Computed values

compound, space group, theory, largest spin moment on one atom [μB]
TlFeO₃, "R-3, #148", r2SCAN, 2.416
Cr₇BiO₁₂, "C2/m, #12", PBE+U, 3.060